When monoclinic rubidium tantalate is calculated with DFT-r2SCAN, the net magnetic moment μ is 0.00 μ_B/atom. When HfZrMo₄ [F-43m] is calculated with DFT-r2SCAN, the net magnetic moment μ is 0.00 μ_B/atom. We ran r2SCAN+rVV10 on Au₂AlBS₄ [I-4] and found that its net magnetic moment μ is 0.00 μ_B/atom. When Sr₂PtGa [R3m] is calculated with optB86b-vdW, the net magnetic moment μ is 0.00 μ_B/atom.